Computed values

When the bond scission of adsorbed CH2CHO that gives CH2CO* and H* on iridium (111) is calculated with rev-vdW-DF2 (remark: this method missed its lab check), the activation energy (Ea) relative to the adsorbed reactant state is 0.16 eV. When the dipolar dissociation (DD) channel e⁻ + MoO2Cl2 → O⁻ + [MoOCl2]⁺ + e⁻ (gas phase) is calculated with r2SCAN-D4//ωB97X-D3(BJ) (remark: not checked against measurements), the thermochemical onset at 0 K is 13.88 eV. We ran r2SCAN+rVV10 on Li-B co-doped wurtzite ZnO with 25% Li and 25% B on the cation sites (0 GPa, Zn24Li12B12O48 quasirandom supercell, single configuration, one polar domain) (remark: not checked against measurements) and found that its second-order elastic constant C11 is 158 GPa, its second-order elastic constant C12 is 79 GPa, its second-order elastic constant C13 is 63 GPa, its second-order elastic constant C33 is 118 GPa and its second-order elastic constant C44 is 41 GPa. We ran PBE0-D3(BJ)/SMD//B3LYP-D4 on the H2O2 + Ge(GeH3)3(SiH2OH) reaction yielding H2O + Ge(GeH3)3(OSiH2OH) in water (pure water as a continuum only, non-dissociated solutes at 1 mol/L) (remark: checked against only a few measurements) and found that its ΔrG(25 °C) is -417.8 kJ/mol. When RuO4 adsorbed on clean amorphous HfO2 (1.19 nm² supercell) is calculated with r2SCAN+rVV10 (remark: one patch of a glass that a learned potential made), the E_ads of the molecule (negative = bound) is -1.51 eV. We ran HSE06 ΔSCF on r2SCAN+rVV10 geometries on a Si atom (in C3H9Si; bonded to 3 C, and to As of the surface) of the adsorbed product of the step SiMe3(NMe2) → SiMe3* + NMe2* on bare GaAs(110) (coverage 0.74 per nm²) (remark: not checked against measurements; the product may have lower forms) and found that its Si 2p3/2 BE shift relative to gas-phase TMSDMA (Si bonded to N and 3 C) is -0.70 eV. When Si on the Se site in 2H-molybdenum diselenide is calculated with G0W0@r2SCAN + r2SCAN+rVV10 relaxation energies (remark: not converged with the cell's size; not checked against measurements), the transition level ε(0/-1) measured from the VBM is 0.64 eV. When a Zn atom (bonded to 4 O at 1.87 to 2.00 Å) in amorphous 5:1:3 indium-gallium-zinc oxide (sample 2, generated by quenching, no defect introduced) is calculated with LAK on r2SCAN geometries (remark: such values missed their lab check; a learned potential made the glass), the ⁶⁷Zn quadrupolar coupling constant C_Q is -22.3 MHz. When the bond scission of adsorbed CHCHCO that gives CHCHC* and O* on rhodium (211) is calculated with RPBE//rev-vdW-DF2, the activation energy (Ea) relative to the adsorbed reactant state is 1.10 eV. We ran r2SCAN + Landauer transport on the L12 Al3Sc Σ5 (210)[001] symmetric tilt boundary with S replacing Al (with 0.89 solute atoms per square nanometre) (remark: this method missed its lab check on pure metals' clean boundaries; may not be converged) and found that its impurity-induced excess boundary resistance (resistance × area) is 0.22 fΩ m², its ASR (area-specific resistance) is 1.75 fΩ m², its ⟨R⟩, average electron reflection probability is 50.2 % and its G/A (Landauer) is 0.2866 ×10¹⁵ S/m². When bond scission in Co(CO)(NO)* to give Co(NO)* and CO* on the CoSi(100) slab terminated by Co and Si and precovered with silicon at 15.4 atoms/nm² (surface cell area 1.17 nm²) is calculated with harmonic transition-state theory on optB88-vdW//rev-vdW-DF2 (remark: the same calculation in rev-vdW-DF2 missed its lab check on clean surfaces' barriers; the surface itself rearranges), the log₁₀(k_−1/s⁻¹), reverse step, per site with θ = 1 for each reacting adsorbate, T = 300 °C is 5.7. We ran hybrid DFT (HSE06) on Al_In + H near the a-Al2O3/bixbyite-In2O3(001) interface (in bixbyite In2O3, 6.6 Å from interface 1) (remark: one site in one model; not checked against measurements) and found that its energy of the passivation reaction (products minus reactants), with the atomic chemical potential set by H2 molecules and EF at the centre of the gap of bixbyite In2O3 is -1.72 eV.